Q: What does HSE06 give for a (100)-oriented surface of Ca-La-Ni compound CaLa₂Ni₂ (Cmmm) (thickness t = 8.3 Å)?
A: The calculated bandgap is 0.00 eV.

Task: estimate the HISS result for the Ru-Co-Al compound Ru₂CoAl₃ (P4/nmm).
Answer: calculated bandgap 0.00 eV

Q: What does r2SCAN give for a (100)-oriented surface of Ti-Ni-Al compound Ti₂NiAl (I4/mmm) (thickness t = 10.3 Å)?
A: The calculated bandgap is 0.00 eV.

Task: estimate the r2SCAN+rVV10 result for a (100)-oriented surface of ordered Hf₀.₅Ti₀.₅C (Pmmn) (thickness t = 9.5 Å).
Answer: calculated bandgap 0.00 eV